Within transition-state theory on r2SCAN+rVV10, a single Mg atom adsorbed at an A-type, square-microfaceted step of Zn(0001) (remark: this method missed its lab check on barriers; only a scale, as the barrier is under 3 kT) is found to have a hopping rate per path for step descent at 25 °C of 3.4e+11 s⁻¹, a hopping rate per path for step descent at 100 °C of 4.5e+11 s⁻¹, a hopping rate per path for step descent at 250 °C of 6.3e+11 s⁻¹ and a hopping rate per path for step descent at 400 °C of 7.5e+11 s⁻¹.
A S$_{i}$ center in cubic Ta in Im$\bar{3}$m, #229 (S absorbed from S$_2$ gas into its preferred site, coordinated to 6 Ta) was studied in DFT-r2SCAN (remark: not checked against measurements), where its E$_{sol}$ (no ZPE) equals -1.04 eV and its ZPE-corrected solution energy equals -0.98 eV.
Within PW6B95-D3(BJ)//ωB97X-D3(BJ), the gas-phase reaction MoO2Br2 + Si(NH2)(OSiH3)3 → MoO(OSi(OSiH3)3)(NH2)Br2 (second reactant: a molecular model of an amino group on oxide; surface modeled: silicon oxynitride) (remark: not checked against measurements; the new group bends back onto the metal, which a surface may not allow) is found to have a ΔH of reaction at 298 K of -60.6 kJ mol⁻¹.
Within harmonic transition-state theory on optB88-vdW//rev-vdW-DF2, the conversion of one adsorbed H$_2$O$_2$ to 2 adsorbed OH species on the iridium (111) surface precovered by CO at an areal density of 7.8 per nm² (1.03 nm² surface supercell) (remark: the same calculation in rev-vdW-DF2 missed its lab check on clean surfaces' barriers; the layer rearranges into a higher form than its reference, and a lower one may exist) is found to have a base-10 logarithm of the forward reaction rate constant in s⁻¹ at 200 °C of 12.0, a base-10 logarithm of the forward reaction rate constant in s⁻¹ at 300 °C of 12.2, a base-10 logarithm of the forward reaction rate constant in s⁻¹ at 400 °C of 12.2 and a log10 of the reverse rate constant in s⁻¹ at 300 °C, per site at unit coverages of -6.7.
Within r2SCAN+rVV10, a surface O atom (bonded to H and Hf, and to Si of the adsorbate; donating an H bond to Cl; 0.1 Å below the adsorbate-free surface's top heavy atom; one of 2 alike) beside intact adsorbed Si2Cl6 on a-HfO$_2$ (6.7 OH/nm²) (at a coverage of 0.84/nm²) (remark: one small patch, and a learned potential made the glass; at best metastable, as a reacted form is lower) is found to have an internuclear distance of the oxygen-hydrogen bond of 0.98 Å, an internuclear distance of the oxygen-hafnium bond of 2.18 Å, a distance from surface O to the bonded Si atom of the adsorbate of 1.81 Å and a H···Cl distance of the donated hydrogen bond of 2.18 Å.
Within LAK with a full core hole on r2SCAN geometries, an O atom (of a hydroxyl; neighbours Ga at 1.88 Å (which has 4 O), Ga at 1.94 Å (5 O); H at 0.976 Å; 0.98 Å from the defect) at interstitial H (charge +1; as a hydroxyl; nearest metals Ga at 2.5 Å, Ga at 2.5 Å, Ga at 2.8 Å, Ga at 2.9 Å and Ga at 3.2 Å) in a-Ga$_2$O$_3$ (remark: such values missed their lab check; a learned potential made the glass; includes a lasting rearrangement of the glass) is found to have an O K-edge XANES onset shift (same atom, with defect minus without) of 1.23 eV and an E$_{centroid}$(with defect) − E$_{centroid}$(without defect) for the same atom's O K-edge absorption of 0.88 eV.
the Mo(110)/w-Al$_{0.67}$Sc$_{0.33}$N(0001)/Mo(110) capacitor in short circuit (8 cation planes thick, ordered alloy with zigzag chains of the rarer cation, bcc Mo strained to fit the film, single domain, with Ti in place of the metal of the electrode's first plane at its top interface, polarized toward the top interface) was studied in PBEsol on r2SCAN+rVV10 geometries (remark: the same calculation in HSE06 missed its lab check; an interface reacted), where its φ$_{Bn}$ at the interface where P points from the electrode into the film equals 0.83 eV, its electron injection barrier at the electrode to which the polarization points equals 0.65 eV, its hole barrier height for polarization directed away from the interface equals 1.98 eV and its p-type Schottky barrier with polarisation pointing towards the interface equals 2.16 eV.
Within DFT-r2SCAN, P bound to the Mo vacancy in cubic AlMo$_3$ in Pm$\bar{3}$n, #223 (P coordinated by 11 Mo and 1 Al, one Al displaced from its lattice site onto the Mo sublattice) (remark: rough, from a coarse k-mesh) is found to have a relaxation volume of -3.0 Å^3.
A Hf atom (bonded to 4 N, and to O of the surface) of intact adsorbed Hf(NEt2)4 on a-Al$_2$O$_3$ (7.2 OH/nm²) (at a coverage of 0.45/nm²) was studied in r2SCAN ΔSCF on r2SCAN+rVV10 geometries (remark: its lab check passed, but had no case like this; one small patch, and a learned potential made the glass; the surface is metastable, as it has a lower form; its calibration, in a metal, may not carry over; at best metastable, as a reacted form is lower; less sure for a transition metal in a compound), where its binding energy E$_b$ of the hafnium 4f7/2 level with respect to the vacuum level of the surface without adsorbates (calibrated to one measured line) equals 19.53 eV.
Within r2SCAN+rVV10//rev-vdW-DF2, HI* → H* + I* on CO-precovered Mo(110) (12.5 CO/nm²) (1.12 nm² surface supercell) (remark: not checked against measurements) is found to have a reaction energy for separately adsorbed reactants and products of -1.97 eV.
C interstitial at the coincidence-site interface between θ-CuAl$_2$(001) (Al-terminated) and WC-type TaN(0001) (Ta-terminated) (minimum-energy interstitial site, 1 solute atom/1.08 nm², supercell matching 3:15 surface cells, rotation θ = 15°, ε(TaN) = 0.1%, -3.7%) was studied in DFT-r2SCAN (remark: not checked against measurements; an idealized interface, with no sites tried inside the TaN), where its segregation energy referenced to an interstitial site in bulk CuAl$_2$ (negative values favor segregation) equals -0.51 eV.
polar orthorhombic (Pca21) Hf$_{0.5}$Zr$_{0.5}$O$_2$ with Se on 3.12% of the anion sites (unstressed, one Hf$_{16}$Zr$_{16}$O$_{62}$Se$_2$ SQS, uniform polarization inversion, polar → tetragonal → reversed polar) was studied in DFT (LDA) (remark: not checked against measurements; the tetragonal structure is distorted), where its barrier height for polarization switching equals 101.7 meV per formula unit, its total energy change on polarization reversal with the dopant configuration frozen equals 5.2 meV per formula unit and its spontaneous polarisation along c, taken as half the switched charge equals 64.3 μC/cm².